Computed values

Ni$_3$Al (Fm$\bar{3}$m, cubic); LDA; cell volume per atom: 10.6 A^3/atom
Mo$_3$ZrSe$_8$ (P$\bar{3}$m1, trigonal); r²SCAN+rVV10; ρ: 6.514 g/cm^3; mean distance to the closest neighbouring atom: 2.580 Å; lattice constant a: 3.459 Å; cell length c: 24.87 Å; ⟨d$_{NN}$⟩ (Mo site, 6-fold coordination): 2.562 Å
ordered MgHf$_{0.5}$Ti$_{0.5}$N$_2$ (P2/m, monoclinic), uniaxial strain ∥ [001]: +0.5%; B3PW91; calculated band-gap energy: 2.00 eV
Cs$_2$LiAg$_3$F$_6$ (C2, monoclinic); HISS; calculated E$_g$^dir: 4.091 eV